Compound; Space group; Method; Remark; Enthalpy of formation [eV atom⁻¹]
Al3 Ti4; P6/mmm; DFT-LDA; -; -0.37
Ba2 Cd1 In2 Mg1 Pt4; C222; DFT-LDA; -; -0.68
Mg2CdZnTe4; I-4; PET-OMAD-S (machine-learned potential); -; -0.60
Ag2 Al3 Li1 O6; C2/m; AM05; doubtful: it includes the strain energy of another functional's geometry; -2.23